According to DFT (r2SCAN), monoclinic gadolinium titanium oxide Gd2Ti4O11 in C2/c (T = 300 K) has a lattice contribution to the thermal conductivity along a within one grain of size 100 nm of 1.8 W/m-K, a lattice contribution to the thermal conductivity along b within one grain of size 100 nm of 2.8 W/m-K and a lattice thermal conductivity along the c axis within a single 100 nm grain of 2.3 W/m-K.
At the r2SCAN+rVV10 level, InSeS in P21/c (at 600 K) shows a lattice contribution to the thermal conductivity along a within one grain of size 100 nm of 0.97 W/m-K, a lattice contribution to the thermal conductivity along b within one grain of size 100 nm of 0.65 W/m-K and a lattice thermal conductivity along the c axis within a single 100 nm grain of 1.0 W/m-K.
According to DFT (r2SCAN), rhombohedral yttrium uranium oxide Y6UO12 in R-3 (T = 300 K) has a lattice contribution to the thermal conductivity along a within one grain of size 100 nm of 3.0 W/m-K, a lattice contribution to the thermal conductivity along b within one grain of size 100 nm of 3.0 W/m-K and a lattice thermal conductivity along the c axis within a single 100 nm grain of 3.7 W/m-K.
At the DFT (r2SCAN) level, rhombohedral potassium platinum sulfide KPt2S3 in R-3m (T = 300 K) shows a lattice contribution to the thermal conductivity along a within one grain of size 100 nm of 3.2 W/m-K, a lattice contribution to the thermal conductivity along b within one grain of size 100 nm of 3.2 W/m-K and a lattice thermal conductivity along the c axis within a single 100 nm grain of 0.49 W/m-K.